| Crystal | Symmetry | System | Theory | Remark | Result |
|---|---|---|---|---|---|
| intermetallic Sc3Ga | - | (10-10) surface slab, about 11 Å thick, with titanium in place of the outermost scandium | HSE12s | - | net magnetization 0.87 Bohr magnetons per atom |
| sodium magnesium carbide (NaMg7C12) | C2/m | near configuration | mBEEF | doubtful | calculated HOMO-LUMO gap 0.070 eV |